First-principles data

WVN₂ [P-6] / r²SCAN / density of states within about 0.4 eV of the Fermi level: 0.486 states/eV per atom
YNbSe₄ [C2/c], -2% equibiaxial strain in (010) / PBEsol / density of states within about 0.4 eV of the Fermi level: 0.203 states/eV per atom / energy relative to the unstrained cell: 7.322 meV/atom / mean in-plane stress, positive in tension: -2.471 GPa
Hf₃Cu₂Ag [Cmm2] / v2-sregTM / density of states within about 0.4 eV of the Fermi level: 0.525 states/eV per atom
Y2CoNiSe6 [R-3] / TM / density of states within about 0.4 eV of the Fermi level: 0.473 states/eV per atom